First-principles data

PBEsol+DMFT at 600 K with J = 1 eV and a fixed double counting run on B20 MnSi (P213), j: 1.0, double counting: fixed, kelvin: 600 finished: magnetic ions' share of the states at the poorer edge of the gap by DMFT, taken as 0 if there is no gap or a wide band sets it = 0.0 %
r2SCAN meta-GGA run on Tl2OsF6 (C2/m) (remark: the magnetic order is undecided) finished: largest atomic moment = 0.99 μB, magnetisation = 0.00 T
r2SCAN+U run on TiTaO4 (C2/m) finished: net magnetic moment = 0.00 μB per atom
r2SCAN+U run on Fe3O3(OH)2 (P21/m) finished: formation energy = -1.43 eV per atom
an optimally tuned hybrid with spin-orbit coupling run on TlAsF6 (R-3) finished: calculated band gap = 8.96 eV
HSE06 hybrid DFT run on Lu2Te3 (Fddd) finished: calculated band gap = 1.24 eV
r2SCAN+rVV10 run on GdPtCu2Zn2 (Imm2) finished: net magnetic moment = 0.00 μB per atom
DD-r2SCANH with spin-orbit coupling run on LiCuO (I4/mmm) finished: calculated band gap = 2.67 eV
HSE06 hybrid DFT run on Cs2AuBi (Pmma) finished: calculated least direct gap = 0.58 eV
r2SCAN+U run on Fe3VO7 (R3m) finished: largest atomic moment = 3.85 μB, magnetisation = 0.00 T, lead of parallel spins over the best other order = -153.5 meV per magnetic atom
r2SCAN+U run on Mn7CrO12 (C2/c) finished: volume = 10.5 Å³ per atom
r2SCAN+D4 run on PtSeS (P3m1) finished: density = 8.43 g/cm³, energy above competing phases = 11 meV/atom